Calculated properties

ωB97M-V//r2SCAN+rVV10 predicts that the reaction Al(py)* + pyridine(g) → Al(py)2* (py = pyridine) at a top Al atom (originally bonded to 5 F) on amorphous-state AlF3 (1.39 nm² slab cell) (remark: not checked against measurements; a state may be metastable; one site of one small amorphous model) has a reaction energy of the ligand uptake step of -1.66 eV.
RPBE on rescaled r2SCAN geometries predicts that an unsupported nanowire of diameter 0.82 nm with its axis along [100], made of platinum dialuminide (space group Fm-3m) (18-atom Al12Pt6 repeat unit) (remark: this method missed its lab check on elements' work functions) has a work function of 4.17 eV.
r2SCAN gives a Zn atom (bonded to 4 O and 1 H; to 4 O without the defect; 2.08 Å from the defect) at interstitial H (charge -1; as H on metal; nearest metals Zn at 1.9 Å, In at 1.9 Å, Zn at 2.1 Å, Zn at 2.2 Å and In at 3.4 Å) in amorphous indium gallium zinc oxide with an atomic ratio of In:Ga:Zn = 2:1:3 (remark: such values missed their lab check; a learned potential made the glass; usually not the lowest form at this charge; includes a lasting rearrangement of the glass) a ⁶⁷Zn quadrupole coupling constant (C_Q) of -26.2 MHz and a ηQ of 0.38.
r2SCAN+rVV10//rev-vdW-DF2 predicts that the reaction MoH2Cp2* → MoHCp2* + H* on Si-terminated Mo5Si3(110) (remark: this method puts whole depositions too far uphill) has a reaction energy with each species adsorbed separately of -0.91 eV.
r2SCAN predicts that Se on Si's site next to interstitial N in diamond cubic Si (space group Fd-3m) (in its lowest form at each charge) has a lowest of the three principal elastic dipole components, charge +1, Fermi level pinned to the VBM (positive = lattice dilation) of 2.8 eV, a middle eigenvalue of the elastic dipole tensor, charge state +1, EF at the valence band maximum (positive for lattice expansion) of 4.3 eV and a largest elastic dipole eigenvalue at charge +1, Fermi energy at the valence-band maximum (positive if the lattice expands) of 20.4 eV.
LDA predicts that (Zn, Ta) co-doped rutile TiO2 with 2 Zn and 4 Ta on Ti sites in 12 formula units (lowest arrangement found, stress-free, space group Cmmm, the ideal rutile cell's axes a ≤ b, single domain at 0 K and fixed strain) (remark: the same calculation in r2SCAN+rVV10 missed its lab check; undoped rutile TiO2 comes out much too soft) has a static relative permittivity εr (lowest principal value) of 76.3, a middle eigenvalue of the static dielectric tensor of 93.7 and a highest principal value of the static permittivity tensor of 123.
rev-vdW-DF2 predicts that the reaction Ti(N(CH3)2)3(Cp)* → Ti(N(CH3)2)2(Cp)* + N(CH3)2* on Si-terminated C54-TiSi2(111) precovered with 8.8 Cl per nm² (1.82 nm² cell) (remark: this method missed its lab check on clean surfaces' barriers; the surface itself rearranges; counts from the reactant's rearranged layer; the top may be too high, as its layer is in a higher form than the reactant's; may include a further rebuilding of the surface; it binds differently on the clean surface) has a transition-state energy relative to that on the clean surface, both referenced to the gas phase of 0.65 eV.
r2SCAN gives polar orthorhombic (Pca21) Hf0.5Zr0.5O2 with Zn on 3.12% of the cation sites and compensating vacancies on 1.56% of the O sites ((111) film at -2% biaxial strain, one quasi-random Zr16Hf15ZnO63 cell, uniform polarization reversal with the polar and spacer layers swapping roles) (remark: not checked against measurements) an energy barrier to polarisation reversal, ΔEb of 42.1 meV per formula unit, a ΔE(reversed − initial), same dopant site occupancy of 24.9 meV per formula unit and a spontaneous polarization Ps (half the switched charge along c) of 51.4 μC/cm².
ωB97M-V/C-PCM//B3LYP-D4 with no outer waters and a literature proton hydration energy gives the formation of neutral [Sr(C2H4NO2)(OH)(H2O)6] and H⁺ from the [Sr(C2H4NO2)(H2O)7]⁺ cation in water (ligand, in any protonation state: glycinate) (remark: the same calculation in ωB97M-V/SMD missed its lab check) a pKa (25 °C) of 16.4.
G0W0@ωB97X-D3(BJ)//ωB97X-D3(BJ) predicts that gaseous Si(SiH3)F (name: fluoro(silyl)silicon) (remark: not checked against measurements) has an electron binding energy of occupied level 7, numbered downward from the highest with degenerate levels taken together of 37.1 eV.
rev-vdW-DF2 gives an ordered monolayer of the sulfonic acid C6H6O3S (R-SO3H → RSO3* + H*, R = phenyl, H* on a surface anion) on bare rutile GeO2(110) (4.2 molecules per nm², 3 per cell) (remark: this kind of calculation missed its lab check; sensitive to the slab's thickness; such changes were mostly too negative; not every molecule is bonded to the surface; protons moved, so the layer isn't quite the equation's product) a surface-dipole contribution to the work function change on coating (vacuum-level step, no band bending) of -2.60 eV.
harmonic transition-state theory on r2SCAN+rVV10//rev-vdW-DF2 gives HCHO* → CH2* + O* on Ir(111) at a MeCp precoverage of 1.9 nm⁻² (slab cell with a surface area of 1.61 nm²) (remark: the same calculation in rev-vdW-DF2 missed its lab check on clean surfaces' barriers; any barrier to entering the layer is left out) a log10 of the probability of reaction per impinging gas molecule at 300 °C, provided the layer does not block it of -2.7.
optB86b-vdW on r2SCAN geometries gives Co migration by the vacancy mechanism in Mo3Al (space group Pm-3n) (on Mo's site, paired with a vacancy of Mo) a Co magnetic moment in the lowest-energy configuration of 0 Bohr magnetons.
r2SCAN+rVV10//rev-vdW-DF2 gives bond scission SiH2I2* → SiH2I* + I* on Ru/Si-terminated CsCl-structure RuSi(110) bearing 2.1 coadsorbed trimethylenemethane per nm² (0.97 nm² cell, tmm: trimethylenemethane) (remark: not checked against measurements; the surface itself rearranges; the layer rearranges into a higher form than its reference, and a lower one may exist; it may split as it lands) a reaction energy with each species adsorbed separately of -1.47 eV.
r2SCAN ΔSCF predicts that a pair made of a nitrogen vacancy and lithium on the aluminum site in aluminum nitride (charge +1, atom: Li with 3 N at 1.92 to 1.95 Å, part of the defect) (remark: such values missed their lab check, which had only other elements) has a Li 1s XPS chemical shift vs. Li on the Al site (q = -2) of 1.82 eV, an initial-state term of ΔEB(Li 1s) (reference: Li on the Al site, defect charge -2) of 1.79 eV and a final-state screening term in ΔEB(Li 1s) relative to Li_Al(q = -2) of 0.03 eV.
HSE06 predicts that a pair made of a nitrogen vacancy and iron on the gallium site in gallium nitride (total spin moment of 5 μB in the +1 charge state and 4 μB in the 0 charge state) (remark: such barriers missed their lab check, and real ones can be far lower) has a Marcus barrier for electron capture in charge state +1 of 0.64 eV, a classical activation energy for hole capture at charge 0, from the CC diagram of 0.51 eV and an activation barrier for capture of a hole at charge 0, Marcus model of 0.50 eV.